Calculated properties

Q: What does ωB97M-V//ωB97X-D3(BJ) give for the gas-phase dissociation SnH3(NHMe)⁺ → SnH2(NHMe)⁺ + H (remark: not checked against measurements)?
A: The dissociation energy at 0 K is 1.82 eV.

Task: estimate the HSE06 on r²SCAN geometries result for an In atom (with a share of the trapped electrons; neighbours O at 2.09, 2.19, 2.24, 2.42 and 2.45 Å; nearest metal Zn at 2.76 Å; 4.7 Å from the defect) at interstitial H (charge -1; as a hydroxyl; nearest metals Zn at 2.4 Å, Ga at 2.5 Å, Ga at 2.7 Å, Zn at 2.9 Å and Zn at 2.9 Å) in amorphous InGaZnO4 (remark: such values missed their lab check, which had only other elements; a learned potential made the glass; it may ionize in a larger cell; metals trap two of the electrons, and in HSE06 such forms are almost never as stable as charge +1; the sign means little, as η is near 1).
Answer: quadrupole coupling C_Q of ¹¹⁵In -134 MHz and field-gradient asymmetry η 0.96

Q: What does r²SCAN+rVV10//rev-vdW-DF2 give for chd adsorbed on Mo(110) precovered with 10.7 H per nm² (1.12 nm² cell, chd: 1,3-cyclohexadiene) (remark: the same calculation in rev-vdW-DF2 missed its lab check on clean surfaces)?
A: The adsorption energy (negative if bound) is -2.66 eV and the change in adsorption energy from the clean surface (positive if weaker) is 0.38 eV.

Task: estimate the r²SCAN+rVV10 result for the reaction F* + H* → HF(g) (recombinative desorption) at neighbouring atoms of two dimers in one row (Si-F and Si-H) on (001)-(2×1) surface of Si, clean away from the reaction site (2.36 nm² cell) (remark: this method missed its lab check on barriers).
Answer: activation barrier 2.88 eV, reverse barrier (from the adsorbed products) 0.05 eV and overall barrier (largest rise from any state to a later one, desorption included) 3.01 eV

Task: estimate the HSE06 result for Ni on Si's site in 3C-SiC [F-43m] (in its lowest form at each charge) (remark: not checked against measurements).
Answer: transition level above the valence band top at a hydrostatic volume change of -1.5% (+1/0) 0.539 eV, transition level above the valence band top at a hydrostatic volume change of +1.5% (+1/0) 0.488 eV, transition level above the valence band top at -2% biaxial strain in the (001) plane in the most favourable orientation (+1/0) 0.562 eV and transition level above the valence band top at +2% biaxial strain in the (001) plane in the most favourable orientation (+1/0) 0.266 eV

Task: estimate the r²SCAN+rVV10 result for polar orthorhombic (Pca21) Hf0.5Zr0.5O2 with Ti on 6.25% of the cation sites (clamped to the polar phase's (111) plane at -1% biaxial strain, in its own lowest orientation, one quasi-random Hf15Zr15Ti2O64 cell).
Answer: effective coordination number of Ti 6.1, mean bond length of Ti 2.021 Å, effective coordination number of Hf 6.8, mean bond length of Hf 2.124 Å, effective coordination number of Zr 6.8 and mean bond length of Zr 2.136 Å

Q: What does transition-state theory on HSE06-D3(BJ)//r²SCAN+rVV10 give for SnCl4 adsorbed on amorphous SiO2 after drying, with exposed, strained Si and a free OH coverage of 1.4 per nm² (1.45 nm² cell, gas at 10 Pa) (remark: not checked against measurements; one patch of a glass that a learned potential made; the slab has a lower form)?
A: The log10 of the equilibrium fractional coverage by the intact molecule, ignoring reactions (250 °C) is -4.6.

Q: What does ωB97M-V//r²SCAN+rVV10 give for the reaction O-H* + Ru(PhEt)(Et-chd) → O-Ru(PhEt)(Et-chd·H)* (Ru(PhEt)(Et-chd) = (1-ethyl-1,4-cyclohexadiene)(ethylbenzene)ruthenium) on amorphous Ta2O5 with 4.7 OH per nm² (1.27 nm² cell) (remark: r2SCAN+rVV10 missed its lab check on barriers; a lower path may exist; a structure isn't fully relaxed; one patch of a glass that a learned potential made; the slab has a lower form)?
A: The activation barrier (from the adsorbed state) is 0.60 eV and the transition-state energy (relative to the separated reactants) is -1.01 eV.

Q: What does r²SCAN ΔSCF on r²SCAN+rVV10 geometries give for a C atom (bonded to 2 H, C and Al; C-C 1.54 Å, C-Al 2.01 Å) of intact adsorbed AlEt3 on (-111)-oriented monoclinic HfO2 after surface hydroxylation (2.3 × 10¹⁴ terminal and 2.3 × 10¹⁴ bridging OH groups/cm²) (coverage 0.76 per nm²) (remark: not checked against measurements; a bond of the surface opens)?
A: The core-level C 1s binding-energy shift (relative to C bonded to 2 H, C and Al in gaseous AlEt3) is -1.23 eV, the initial-state part of the C 1s shift (relative to C bonded to 2 H, C and Al in gaseous AlEt3) is 0.09 eV and the final-state (screening) part of the C 1s shift (relative to C bonded to 2 H, C and Al in gaseous AlEt3) is -1.32 eV.

Q: What does ωB97M-V//ωB97X-D3(BJ) give for the gas-phase dissociative ionization e⁻ + SiCpF2 → SiCpF + F⁺ + 2 e⁻ (remark: not checked against measurements)?
A: The thermochemical threshold energy at 0 K is 21.56 eV.

Q: What does r²SCAN+rVV10 give for adsorbed CH3F on bare Cu(111) (coverage 1.14 per nm², intact)?
A: The shortest bond from adsorbate F to surface Cu is 2.46 Å, the largest change in C-F bond length on adsorption is 0.018 Å and the largest change in C-H bond length on adsorption is -0.002 Å.

Q: What does RPBE on rescaled r²SCAN geometries give for a free-standing 0.4 nm thick (100) film of Al [Fm-3m] (2 atomic layers)?
A: The density of states at the Fermi level is 0.516 states/(eV atom).

Task: estimate the RPBE//rev-vdW-DF2 result for adsorbed Ni(CO) on Ni(111) (remark: the same calculation in rev-vdW-DF2 missed its lab check).
Answer: formation energy (against Ni(s), CH4(g), H2O(g) and H2(g)) 2.44 eV

Q: What does r²SCAN+rVV10 give for the reaction O-H* + MoO2Cl2 → O-MoO2Cl* + HCl at a full inhibitor layer of bis(dimethylamino)dimethylsilane (bound by SiMe2(NMe2)2 + 2 H* → SiC4H13N* + C2H7N; 2.0 per nm²), less one molecule per cell, on a-WO3 with 4.1 OH/nm² (W native oxide model) (1.46 nm² cell) (remark: not checked against measurements; one patch of a glass that a learned potential made)?
A: The reaction energy (from the separated reactants to the adsorbed products) is -1.06 eV and the reaction energy (from the separated reactants to the separated products) is -0.52 eV.

Q: What does ωB97M(2)//PBE0-D3(BJ) give for the gas-phase reaction TiI4 + H2 → TiHI3 + HI (remark: not checked against measurements)?
A: The reaction enthalpy at 298 K is 185.5 kJ/mol.

Task: estimate the PBE0-D3(BJ)//ωB97X-D3(BJ) result for the reaction CrOCl(g) → CrO(g) + Cl(g) (remark: not checked against measurements).
Answer: bond dissociation energy at 0 K 4.25 eV

Task: estimate the r²SCAN on r²SCAN+rVV10 geometries result for 2H-MoSe2 (P63/mmc) with Re on 2% of the Mo sites (3.2×10²⁰ cm⁻³) (bulk layered crystal, periodic array of neutral dopants, at the undoped r2SCAN+rVV10 lattice) (remark: the same calculation in HSE06 missed its lab check).
Answer: change from spin-orbit coupling in the optical effective mass (undoped host with as many electrons in rigid bands) 0.0 %

Task: estimate the transition-state theory on r²SCAN+rVV10 result for one Kr atom in amorphous SiBCN with 8 at.% H (Si28B24N54C8H10 model) (at one cell's bottleneck, in a ring of 5 Si, 4 B, 1 C and 8 N atoms, centred 1.68 Å from the nearest atom of the undisturbed glass, closest contact Kr to H 1.94 Å) (remark: not checked against measurements; the glass is a bond-switching model; may hold only below about 10^5 Pa; uncertain by an order of magnitude or more; a real film may be far more permeable).
Answer: log10 of the permeability in mol/(m s Pa) (that cell's, dilute gas, 25 °C) -33.2

Q: What does HISS give for V_Si near the fully strained Si0.75Ge0.25/Si(001) heterointerface (0.7 Å into the Si from interface 1, at a site bonded to 4 Si) (remark: one site in one model; one charge is only metastable; a nearby site is lower; a lower state of another sort isn't counted; the same calculation in HSE06 missed its lab check)?
A: The transition level above valence band of Si0.75Ge0.25 (+2/+1) is -0.13 eV.

Task: estimate the HSE06 ΔSCF on r²SCAN+rVV10 geometries result for a C atom (in C3H9AlNO; bonded to 3 H and C; one of 2 alike) of the adsorbed product of the step N-AlMe(OiPr)* + NH3 → N-Al(NH2)(OiPr)* + CH4 (earlier: AlMe2(OiPr) monomer binds at N-H and loses Me as CH4) on AlN(10-10), with one NH2 on each top Al and one H on each top N (coverage 1.08 per nm²) (remark: its lab check passed, but had no case like this; the product may have lower forms).
Answer: core-level C 1s binding energy (from the vacuum level of the adsorbate-free surface, calibrated to one measured line) 289.40 eV

Task: estimate the r²SCAN+rVV10 on rescaled r²SCAN geometries result for H trapped at a vacancy of Mo in orthorhombic Mo2C [Pbcn] (remark: not checked against measurements).
Answer: log10 of the vacancies per host atom needed to trap half of the H (100 °C) -5.0, log10 of the vacancies per host atom needed to trap half of the H (400 °C) -2.9 and log10 of the vacancies per host atom needed to trap half of the H (800 °C) -1.9

Q: What does scalar-relativistic CCSD(T) give for an isolated pair of neutral Cl and Mn atoms (lowest electronic state found, relative to the separate atoms) (remark: not checked against measurements)?
A: The interaction energy (1.1 Å apart) is 43.25 eV, the interaction energy (1.2 Å apart) is 27.60 eV, the interaction energy (1.3 Å apart) is 17.23 eV, the interaction energy (1.4 Å apart) is 10.17 eV, the interaction energy (1.8 Å apart) is -1.236 eV and the interaction energy (2 Å apart) is -2.939 eV.

Task: estimate the r²SCAN+rVV10 result for an individual Au atom on an uncovered TaC(100) substrate (unreacted with the surface) (remark: this method missed its lab check).
Answer: binding energy against the free atom (positive if bound) 2.91 eV

Task: estimate the transition-state theory with Eckart tunneling on PBE0-D3(BJ)//ωB97X-D3(BJ) result for the gas-phase protolysis NbF5 + (CH3)2NNH2 → Nb(CH3N(CH3)NH)F4 + HF (remark: the same calculation in ωB97M-V missed its lab check on rates; the pair may be trapped as a complex).
Answer: log10 of the rate constant in cm³ molecule⁻¹ s⁻¹ (100 °C, high-pressure limit) -15.0, log10 of the rate constant in cm³ molecule⁻¹ s⁻¹ (200 °C, high-pressure limit) -15.0, log10 of the rate constant in cm³ molecule⁻¹ s⁻¹ (300 °C, high-pressure limit) -15.0 and log10 of the rate constant in cm³ molecule⁻¹ s⁻¹ (400 °C, high-pressure limit) -15.0